Simulation summary

Crystal & Symmetry & Method & Remark & Density of electronic states g(E) within roughly 0.4 eV on either side of the Fermi level [states/eV per atom] \\
\hline
PtSn$_8$Zn$_3$ & Pm$\bar{3}$m & vdW-DF3-opt1 & doubtful & 0.502 \\